First-principles data

r²SCAN gives a Si vacancy near the interface of SiO2 on Si0.75Ge0.25(001) strained to Si (7.8 Å into the Si0.75Ge0.25 from interface 1, at a site bonded to 1 Ge + 3 Si) (remark: one site in one model; shallow levels aren't counted) a stable charge with the Fermi level at the VBM of Si0.75Ge0.25 of 0.00 e and a stable charge with the Fermi level at the CBM of Si0.75Ge0.25 of -2 e.